Calculated properties

With r2SCAN+U, we obtain for MoO₅SiSr (C2/c, #15) a molybdenum 4d occupation number per atom of 3.7, an occupied Mo 4d band center relative to the valence band maximum of -4.19 eV, a silicon 3p occupation number per atom of 0.9, an occupied Si 3p band center relative to the valence band maximum of -5.83 eV, an oxygen 2p occupation number per atom of 5.1 and an occupied O 2p band center relative to the valence band maximum of -4.32 eV.